DFT results

Within r²SCAN (VASP, free layers: 2, k points: 12, layers: 4), O on Ta/Ir/Ta(110) (ε = -2%) is found to have an O adatom adsorption energy (1/4 ML) of -5.47 eV, a differential O chemisorption energy (1/4 → 1/2 ML) of -4.97 eV and an O adsorption energy (θ = 1/2 → 1 ML) of -4.13 eV.
Within r²SCAN (VASP, on a learned potential's structure, cutoff ev: 450, mesh ang: 32, semicore: True), a (10-11) Ru grain boundary containing one O atom in each of interstitial voids 1 and 2 is found to have an energy of segregation per defect of -1.98 eV and a grain boundary energy of -4.21 J m-2.
Within HSE06 (our DFT code, cutoff ev: 520, free layers: 2, k points: 12, layers: 4), oxygen on a monolayer of Tc on Pt on Pd(111) is found to have an O adatom adsorption energy (1/4 ML) of -3.96 eV and a Φ(1/4 ML) − Φ(clean) of -0.09 eV.
Within HSE06 + SOC, substitutional S on Si site 5 (3 Ti and 2 Si neighbours) in plane 1 of the a-Ti0.50Si0.50/Si contact (wide sample 4) is found to have a bulk-to-site segregation energy of -2.33 eV and a ΔΦBn of -0.029 eV.
Within r²SCAN (our DFT code, unrelaxed, k points: 4), Si-site B at the junction of amorphous Zr0.50Si0.50 with Si (sample no. 3, layer 1, site no. 2, local environment: 1 Zr, 3 Si) is found to have a bulk-to-site segregation energy of -0.34 eV and a ΔΦBn of 0.209 eV.
C hopping along Si⁰-Si³⁺-O at a Si(110)/SiO2 interface, model G (entry 17: Si-Si 2.33 Å, Si-O-Si 136°) was studied in HSE06 (VASP, on relaxed structures, repeats: 2x1x1), where its formation energy referenced to the atom in crystalline Si equals 0.6 eV.
Within a tunnelling model on HSE06 + SOC, As for Si in the film (site 8, with 7 Ti and 1 Si as neighbours) at a contact of amorphous Ti0.50Si0.50 on Si, sample 1 is found to have a log10(contact resistivity in ohm-cm²) of -9.26.
Within the mean of r²SCAN and BEEF-vdW, O-covered Mo(110) prepared by dosing 3 L of O2 at 350 K is found to have a differential O adsorption energy at the final coverage of -3.96 eV and a ⟨E_ads(O)⟩ of -4.19 eV.